DFT-HSE06 predicts that a W–Lu defect pair (W_{Hf}–Lu_{Hf}) in m-HfO₂ (charge -1, spin 1, about C1 symmetry, nucleus: Hf with 7 O at 2.04 to 2.24 Å, 3.41 Å from the atom with the most spin) has a spin density integrated over the atom's Voronoi cell of 0.006 electrons and an integrated d spin density inside the atomic PAW sphere of 0.005 electrons.